DFT results

Calculations on Co₇Cu (space group R-3m, rhombohedral) with GGA-PBEsol yield an E_f of 0.0 eV atom⁻¹.
With MACE-MPA-0 (machine-learned potential), we obtain for Ti₂TaMo₆ (space group C2/m, monoclinic) an E_f of -0.1 eV atom⁻¹.
Calculations on K₂Sn₄Se₅S₃ (space group P1, triclinic) with r2SCAN meta-GGA yield an E_f of -0.7 eV atom⁻¹.
Calculations on HfZrTi₂N₄ (space group R-3m, rhombohedral) with r2SCAN+SOC (remark: doubtful: it includes the strain energy of another functional's geometry) yield an E_f of -1.9 eV atom⁻¹.
Calculations on β-iron disilicide with r2SCAN meta-GGA yield an E_f of -0.3 eV atom⁻¹. In the lab, it shows a formation enthalpy of -19.4 kcal/mol (β-lebeauite, 298 K).
Calculations on Co₂Pt₂Ni₄SiGe₃ (space group I4mm, tetragonal) with SOGGA (remark: doubtful: it includes the strain energy of another functional's geometry) yield an E_f of -0.4 eV atom⁻¹.
With SOGGA, we obtain for disilver sulfide (Ag₂S) (space group P2₁2₁2₁, orthorhombic) (remark: doubtful: it includes the strain energy of another functional's geometry) an E_f of 0.0 eV atom⁻¹. In the lab, Ag2S (P21/c) shows a formation enthalpy of -32.6 kJ/mol, or -0.113 eV/atom.
Calculations on Mg₂CdZn₅O₈ (space group Pm, monoclinic) with AM05 yield an E_f of -1.7 eV atom⁻¹.